DFT results

Q: What does B3LYP-D4/C-PCM with 12 explicit outer waters give for aqueous [NbOCl(OH)3(H2O)]⁻ (octahedral, singlet)?
A: The av. Nb–Cl bond distance is 2.982 Å, the mean Nb–O(oxido) bond length is 1.756 Å, the ⟨r(Nb–OOH)⟩ is 1.961 Å, the average Nb–O distance to the coordinated water molecules is 2.217 Å, the number of hydrogen bonds donated to outer-sphere water molecules is 5 and the number of hydrogen bonds donated to the solute by outer-shell water molecules is 7.